isotropic Eliashberg theory in PBEsol run on Li3Sc3AlGe2 (P-62m) finished: isotropic Eliashberg Tc = 0.0 K
isotropic Eliashberg theory in r2SCAN run on La4PtZn (Pmn21) finished: isotropic Eliashberg Tc = 4.8 K
isotropic Eliashberg theory in PBEsol run on TiMo (Imma) finished: isotropic Eliashberg Tc = 5.8 K; vs observed: Ti0.5Mo0.5 (alloy, β, Im-3m): superconducting temperature = 1.8 K (polycrystal, quenched from 1100 °C, magnetic)
isotropic Eliashberg theory in PBEsol run on YAu2Cd (Fm-3m) finished: isotropic Eliashberg Tc = 1.9 K
isotropic Eliashberg theory in r2SCAN run on CaRu2Si2 (I4/mmm) finished: isotropic Eliashberg Tc = 0.0 K
isotropic Eliashberg theory in PBEsol run on Hf2Si (I4/mcm) finished: isotropic Eliashberg Tc = 0.0 K
isotropic Eliashberg theory in PBEsol run on Ba2Bi (I4/mmm) finished: isotropic Eliashberg Tc = 0.5 K
isotropic Eliashberg theory in PBEsol run on AcAgBi2 (P4/nmm) finished: isotropic Eliashberg Tc = 0.3 K
isotropic Eliashberg theory in PBEsol run on ordered BaMg1.5Cd0.5 (R-3m) finished: isotropic Eliashberg Tc = 3.7 K
isotropic Eliashberg theory in PBEsol run on Sc2Ti3CN4 (R-3m) finished: isotropic Eliashberg Tc = 0.3 K
isotropic Eliashberg theory in PBEsol run on Ba2CuS2Br2 (I4/mmm) finished: isotropic Eliashberg Tc = 0.0 K
isotropic Eliashberg theory in r2SCAN run on 1T-RhTe2 (P-3m1) finished: isotropic Eliashberg Tc = 4.0 K; vs observed: RhTe2 (phase not stated): superconducting temperature = 1.52 K
isotropic Eliashberg theory in PBEsol run on Mo2ReTc (P42/mmc) finished: isotropic Eliashberg Tc = 17.0 K
isotropic Eliashberg theory in PBEsol run on TaAs2S2 (R3m) finished: isotropic Eliashberg Tc = 5.5 K
isotropic Eliashberg theory in PBEsol run on LaN2 (C2/c) finished: isotropic Eliashberg Tc = 0.6 K
isotropic Eliashberg theory in PBEsol run on TlTe (Fm-3m) finished: isotropic Eliashberg Tc = 2.3 K
isotropic Eliashberg theory in PBEsol run on LuMo2Ga4 (I4/mmm) finished: isotropic Eliashberg Tc = 0.3 K
isotropic Eliashberg theory in PBEsol run on SrAu2Ge2 (I4/mmm) finished: isotropic Eliashberg Tc = 1.5 K